Crystal; Symmetry; Case; Theory; Quadrupole coupling eQVzz/h of ⁶⁷Zn [MHz]; Net spin on the atom (in its Voronoi cell) [electrons]
wurtzite zinc oxide; P63mc; substitutional Pb impurity at the Zn site (Pb_Zn), charge +1, spin 1/2, about C3v symmetry, nucleus: Zn with 4 O at 1.95 to 2.00 Å, 3.32 Å from the atom with the most spin, mean of 3 alike; PBEsol on HSE06 geometries; 9.87; 0.002